Computed values

| crystal | space group | system | functional | specific surface energy [J/m2] |
|---|---|---|---|---|
| In₂GaAs₃ (112) surface | No. 119 | - | r2SCAN | 0.75 |
| Ca₃Rh₇B₂ (0001) surface | No. 166 | - | r2SCAN | 1.49 |
| Ti₂WIn (111) surface | No. 225 | - | r2SCAN | 2.22 |
| ZnZrN2 | Pna21 | (120) surface | r2SCAN | 1.65 |
| Ag₂AsSe₃ (011) surface | No. 44 | - | r2SCAN | 0.20 |
| Pd₅Te₆ (021) surface | No. 12 | - | r2SCAN+rVV10 | 0.49 |
| Ba₄InBi₄ (100) surface | No. 218 | - | r2SCAN | 0.36 |
| Bi₂WO₆ (151) surface | No. 41 | - | r2SCAN+rVV10 | 1.07 |